Calculated properties

layered hexagonal aluminum nitride, (10-10) slab, 17.2 Å thick film | MS2 | E_vac − E_CBM: 2.50 eV [experiment: AlN (P63mc): electron affinity 1.9 eV]
Bi2Te2S, neutral Te vacancy in a sheet, 35-atom cell | r2SCAN | E_vac − E_CBM: 4.39 eV
ordered Cd₀.₅Zn₀.₅Te (I-42d, tetragonal), (110) slab, 8.9 Å thick film | PW91 | E_vac − E_CBM: 3.62 eV
Cd₂Zn₃S₃Te₂ (R3m, rhombohedral), (11-20) slab, 4.1 Å thick film | PBEsol | E_vac − E_CBM: 3.30 eV
wurtzite ZnO (P63mc), (10-10) surface, 11.2 Å film | HSE06@PBE | E_vac − E_CBM: 4.77 eV [experiment: electron affinity 4.6 eV (single crystal, (10-10) face, sputtered and annealed, extrapolated to time zero after annealing, ARUPS)]
cesium hexafluorobismuthate (R-3, rhombohedral), (11-20) slab, 8.2 Å thick film | PBE | E_vac − E_CBM: 6.57 eV
lonsdaleite (carbon) (P6₃/mmc, hexagonal), (0001) slab, 10.4 Å film with H-terminated surfaces | HSE06@PBE | E_vac − E_CBM: 0.68 eV
In₃GaAlAs₅ (R3m, rhombohedral), (11-20) slab, 6.3 Å thick film | TPSS | E_vac − E_CBM: 4.61 eV
SnSSe (P-3m1, trigonal), atomically thin sheet, layer count 2 | PBE0@PBE | E_vac − E_CBM: 4.62 eV
NaH (Fm-3m), (110) surface, 6.8 Å film | revPBE+D3 | E_vac − E_CBM: 1.53 eV
ordered Mg₀.₅Zn₀.₅Se (P3m1, trigonal), (11-20) slab, 6.2 Å thick film | PBE | E_vac − E_CBM: 3.51 eV
wurtzite magnesium telluride (P6₃mc, hexagonal), (11-20) slab, 6.8 Å thick film | HSE06 | E_vac − E_CBM: 2.86 eV